## AgGeSb [P2_13]
GGA-PBEsol results
remark: without LO-TO splitting
ω_max(Γ): 181 1/cm

## TiCoAl [I4mm]
MACE-MPA-0 (machine-learned potential) results
remark: without LO-TO splitting
ω_max(Γ): 295 1/cm